compound  symmetry  system  theory  remark  ω<sub>max</sub>(Γ) [cm-1]
Bi2 Hf1 O6 Sr1  R3, no. 146  at 9 gigapascals  HSE06  without LO-TO splitting  673
Al3 Ca3 Pt1 Sn2  P-62m, no. 189  -  PBEsol  without LO-TO splitting  325
Bi2Te3-type In<sub>2</sub>Te<sub>3</sub>  -  +4.5% [11-20] uniaxial strain, lateral dimensions fixed  r²SCAN+D3(BJ)  without LO-TO splitting  150
C15 ZrCr<sub>2</sub>  -  -  SG4  without LO-TO splitting  349
In1 Pd1 Pt1 Sc1  F-43m, no. 216  -3.6% equibiaxial strain in (111), other strain components zero  PBEsol  without LO-TO splitting  259
Fe1 Mo1 V2  F-43m, no. 216  -  r²SCAN  doubtful; without LO-TO splitting  284
C1 Ca2 Co2 Ge2  C2/m, no. 12  -  PBEsol  without LO-TO splitting  908
K2TaNb5O16  P1  -  r²SCAN  without LO-TO splitting  903
Ag2 Cl6 K1 Y1  R-3, no. 148  -  PET-MAD-S 1.6 (machine-learned potential)  without LO-TO splitting  264
Ag1 S4 Sn2 Y1  P2/m, no. 10  +2% [001] uniaxial strain, lateral dimensions fixed  PBEsol  without LO-TO splitting  274
Al1 As1 Bi1 P1  Cc, no. 9  -  MACE-MPA-0 (machine-learned potential)  without LO-TO splitting  331
Cu1 Pd1 Sn8  C222, no. 21  -  r²SCAN  without LO-TO splitting  153